PBE+D4 gives InGa$_{2}$AlP$_{4}$ (R3m) (remark: doubtful: it includes the strain energy of another functional's geometry) an energy of formation of -0.39 eV per atom.

PET-OMAD-S (machine-learned potential) gives In$_{2}$GaAlN$_{4}$ (P3m1) (P3m1 order with 20% unlike pairs) a volume of 13.2 Å³ per atom.